Simulation summary

| Formula | Symmetry | System | Method | Result |
|---|---|---|---|---|
| tetragonal VIr2Zn | P4/mmm | at 8 gigapascals | GGA-PBEsol | DOS within ~0.2 eV of EF 0.726 states/eV per atom; mean Fermi speed 5.198 10⁵ m/s |
| hexagonal Ti3Ir2NiSi3 | P-62m | - | HSE | DOS within ~0.2 eV of EF 0.618 states/eV per atom |